DFT results

formula & case & method & remark & internuclear distance r between the attacked germanium and the leaving oxygen [Å] & internuclear distance r between the attacked germanium and the nitrogen of the attacking molecule [Å] & separation between the incoming molecule's N and the transferred H [Å] & interatomic distance between the departing O and the migrating H [Å] \\
\hline
amorphous GeO2 & reaction Ge-O + NH3 → Ge-NH2 + H-O of one molecule with one Ge-O bond, at one 1.77 Å bond picked as typical, with the attacked Ge bonded to 4 O, and the leaving O to 2 Ge at an angle of 113° to the bond, with the molecule beside it, before it reacts & r2SCAN+rVV10 & a learned potential made the glass; other bonds change too & 1.77 & 4.27 & 1.02 & 5.40 \\